{"compound": "Y3Sc2InN6", "space_group": "Cm", "method": "PET-OMAD-S+D3(BJ) (machine-learned potential)", "atomic volume [Å^3/atom]": 12.7}